DFT results

Ba2SnO4 [Pbam, no. 55], lattice parameters set to Ba2PtO4 values; r2SCAN meta-GGA (remark: without LO-TO splitting); highest optical phonon frequency at Γ 605 cm^-1